polar orthorhombic (Pca21) ZrO2 with Be on 9.38% of the cation sites and compensating vacancies on 4.69% of the O sites, stress-free, one quasi-random Zr29Be3O61 cell
functional: PBEsol
remark: not checked against measurements; a more distorted form of the stress-free polar phase is lower
polycrystalline bulk modulus in the Hill approximation: 188 GPa
Hill shear modulus, GH: 80 GPa

SiO2 on the polar faces of 4H-SiC, interstitial H (charge -1; 0.6 Å into the amorphous SiO2 from the interface at the Si face (0001) of 4H-SiC; nearest its centre are H at 0.0 Å, Si at 1.5 Å and O at 2.7 Å) in a stack
functional: PBEsol on HSE06 geometries
remark: atoms' shifts narrowly missed their lab check; one small model of the interface
change in initial-state Si 2p binding energy caused by the defect at one atom 3.4 Å from its centre: -0.43 eV

a 5-atom Rh cluster on bare β-Si3N4(0001), lowest form found, unreacted with the surface
functional: PBEsol
remark: the same calculation in r2SCAN+rVV10 missed its lab check; the surface is metastable, as it has a lower form; the flat form isn't level
Eb = [n E_adatom/slab − E_cluster/slab − (n − 1) E_slab]/n: 0.07 eV
E_detach (one atom to an isolated adatom): 0.23 eV
formation energy per atom relative to the bulk metal: 0.73 eV
cohesive energy per atom of the adsorbed cluster, including its bonding to the surface, vs. free atoms (positive = bound): 5.95 eV
energy to split into supported clusters of 3 and 2 atoms: -0.33 eV

Ru(0001) with 1 ML of H in fcc hollow sites, reaction HfCp(NMe2)3 → Hf(C5H5)(NMe2)2* + NMe2* (HfCp(NMe2)3 = (cyclopentadienyl)tris(dimethylamido)hafnium), at a gas pressure of 10 Pa, in a 1.01 nm² simulation cell
functional: transition-state theory on r2SCAN+rVV10
remark: this method missed its lab check on sticking probabilities; a lower path may exist; a lower, reacted state exists; another reaction may be faster; crowded by its periodic images; with estimated vibrations
log10 A (s⁻¹), reaction from the adsorbed state, 250 °C: 13.3
log10 of the first-order rate constant for reaction of the adsorbed species, in s⁻¹, at 250 °C: -6.4